Simulation summary

We ran r²SCAN+rVV10 on a Sb3Se2(1 1 1) slab (No. 12) (remark: perhaps lowered by a distortion) and found that its surface energy is 0.3 J/m².
We ran r²SCAN on the (111) surface of Mg3Cu4Al2 (C2/m) and found that its surface energy is 1.4 J/m².
When a TaW7(1 0 0) slab (No. 123) is calculated with r²SCAN+rVV10, the surface energy is 3.8 J/m².
We ran r²SCAN on the (101) surface of Pr2Ni3Ge5 (Ibam) (no spin) and found that its surface energy is 1.1 J/m².
When a cubic antiperovskite BiCa3N(2 1 0) slab is calculated with r²SCAN, the surface energy is 1.1 J/m².
When a Ba5O2Sb2(1 0 1) slab (No. 123) is calculated with r²SCAN+rVV10, the surface energy is 0.6 J/m².
When an Al2Co3Fe(11-20) slab (No. 164) is calculated with r²SCAN, the surface energy is 2.4 J/m².
When a GeLi2SrTe4(0 0 1) slab (No. 121) is calculated with r²SCAN, the surface energy is 0.4 J/m².
When a NiSi2Sm3(0 0 1) slab (No. 62) is calculated with r²SCAN, the surface energy is 1.1 J/m².
We ran r²SCAN on a Ca3Ga2GeO12Sn2(2 1 1) slab (No. 142) (remark: may be polar) and found that its surface energy is 1.7 J/m².
When a Ga3MgPt3(01-15) slab (No. 160) is calculated with r²SCAN, the surface energy is 1.0 J/m².
We ran r²SCAN+rVV10 on the (111) surface of Na2In2GeS6 (Cc) and found that its surface energy is 0.5 J/m².
We ran r²SCAN on the (10-1) surface of Ti2CuSi2 (C2/m) and found that its surface energy is 2.0 J/m².
We ran r²SCAN on a GeLa2Si2(0 1 0) slab (No. 63) and found that its surface energy is 0.7 J/m².
When the (11-21) surface of CaMgTl (P-62m) is calculated with r²SCAN, the surface energy is 0.7 J/m².
We ran r²SCAN on the (20-21) surface of WB4 (P63/mmc) and found that its surface energy is 3.0 J/m².
When the (310) surface of Nb4NiSi (P4/mcc) (no spin) is calculated with r²SCAN, the surface energy is 2.8 J/m².
When the (11-3) surface of Hf7TiO16 (P-1) is calculated with r²SCAN, the surface energy is 1.2 J/m².
We ran r²SCAN on an Al2GeTe(1 0 0) slab (No. 115) and found that its surface energy is 0.8 J/m².
We ran r²SCAN+U on the (112) surface of LiGdMo2O8 (I-4) and found that its surface energy is 0.6 J/m².
When the (10-13) surface of YZnGe (P63/mmc) is calculated with r²SCAN, the surface energy is 1.3 J/m².
We ran r²SCAN+rVV10 on a Mg3NSb(1 1 0) slab (No. 221) and found that its surface energy is 1.2 J/m².
When a N3OTi8(1 1 2) slab (No. 65) is calculated with r²SCAN, the surface energy is 2.6 J/m².
We ran r²SCAN on a CdIn5O8(1 0 0) slab (No. 216) and found that its surface energy is 0.8 J/m².